Calculated properties

Y2MnPdO6 (P21/c) was studied in r2SCAN+U shifted to the HSE06 gap, where its refractive index at long wavelengths equals 2.74, its electronic permittivity equals 7.53, its refractive index at 589 nm equals 4.83, its birefringence at long wavelengths equals 0.176, its birefringence at 589 nm equals 1.230 and its onset of direct absorption at 1 per μm equals 2.00 eV.

Within r2SCAN+U+rVV10 shifted to the HSE06 gap, CoHfF6 (C2/m) is found to have a refractive index at long wavelengths of 1.54, an electronic permittivity of 2.36, a refractive index at 589 nm of 1.55, a birefringence at long wavelengths of 0.069, a birefringence at 589 nm of 0.072 and a Abbe number of 77.

Na2TlVBr6 (P1) was studied in r2SCAN+U+rVV10 shifted to the HSE06 gap, where its refractive index at long wavelengths equals 1.96, its electronic permittivity equals 3.83, its refractive index at 589 nm equals 2.13, its birefringence at long wavelengths equals 0.029, its birefringence at 589 nm equals 0.125 and its onset of direct absorption at 1 per μm equals 2.26 eV.

Within r2SCAN+rVV10 shifted to the HSE06 gap, PtH2Cl6 (No. 15) is found to have a refractive index at long wavelengths of 2.02, an electronic permittivity of 4.09, a refractive index at 589 nm of 2.15, a birefringence at long wavelengths of 0.166, a birefringence at 589 nm of 0.230 and a Abbe number of 8.1.

Within r2SCAN shifted to the HSE06 gap, RhSbAs (P21/c) is found to have a refractive index at long wavelengths of 4.83, an electronic permittivity of 23.4, a refractive index at 589 nm of 5.03, a birefringence at long wavelengths of 0.408, a birefringence at 589 nm of 0.898 and an onset of direct absorption at 1 per μm of 0.78 eV.

Na3Cd2UO6 (C2/m) was studied in r2SCAN+U shifted to the HSE06 gap, where its refractive index at long wavelengths equals 1.92, its electronic permittivity equals 3.69, its refractive index at 589 nm equals 1.96, its birefringence at long wavelengths equals 0.075, its birefringence at 589 nm equals 0.082 and its Abbe number equals 30.

NaAgSnCl4 (No. 74) was studied in r2SCAN+rVV10 shifted to the HSE06 gap, where its refractive index at long wavelengths equals 1.94, its electronic permittivity equals 3.75, its refractive index at 589 nm equals 2.01, its birefringence at long wavelengths equals 0.032, its birefringence at 589 nm equals 0.030 and its Abbe number equals 18.

Within r2SCAN shifted to the HSE06 gap, K2Li2ZrSe4 (No. 12) is found to have a refractive index at long wavelengths of 2.41, an electronic permittivity of 5.80, a refractive index at 589 nm of 2.68, a birefringence at long wavelengths of 0.202, a birefringence at 589 nm of 0.090 and an onset of direct absorption at 1 per μm of 1.76 eV.